{"formula": "Nd2InNO3", "sg": "I4mm", "xc": "PBEsol", "largest spin moment on one atom [μB]": 2.863}
{"formula": "calcite-type CMnO3", "case": "uniaxial strain ε = -2% along [0001]", "measured": "unstrained CMnO3 (calcite, R-3c): ordered moment 5 μB (for Mn)", "xc": "mBJ", "largest spin moment on one atom [μB]": 4.598}